Simulation summary

Compound & Symmetry & Case & Theory & Result \\
\hline
triclinic YScNb$_2$O$_8$ & P1 & -0.5% axial strain in the [010] direction & DFT-PBE & energy relative to the unstrained cell 0.221 meV/atom; uniaxial stress, positive in tension -0.986 GPa \\
alpha-cristobalite SiO2 & P41212 & -1.2% biaxial strain in the (001) plane & DFT-PBE & energy relative to the unstrained cell 1.320 meV/atom; mean in-plane stress, positive in tension -0.750 GPa \\